DFT results

Within transition-state theory on optB88-vdW//r2SCAN+rVV10 (no better than guessing on published processes), the initial uptake of SiH3(NSi2H6) with no inhibitor on bare TiN(100) versus amorphous Si3N4 with 4.3 NH2 and 4.3 NH per nm² (precursor at 10 Pa) (remark: r2SCAN+rVV10 missed its lab check on sticking probabilities; first steps on ideal surfaces, not a film's selectivity; one patch of a glass that a learned potential made; the limits are for a further step that takes 1 s or no time; the slab has a lower form; this approach missed its lab check on selectivity; uptake on Si3N4 may be too low; uptake on TiN(100) may be too high) is found to have a lower limit of log10 of the uptake rate on TiN(100) over that on Si3N4 (250 °C) of 5.8 and a lower limit of log10 of the uptake rate on TiN(100) over that on Si3N4 (350 °C) of 4.6.